With MACE-MPA-0 (machine-learned potential), we obtain for Co1 Ru2 Si1 in F-43m (remark: without LO-TO splitting) a highest Γ-point phonon frequency of 219 cm-1. Calculations on Nb4VCu5 in P4/mmm with SevenNet-l3i5 (machine-learned potential) (remark: without LO-TO splitting) yield a highest Γ-point phonon frequency of 222 cm-1.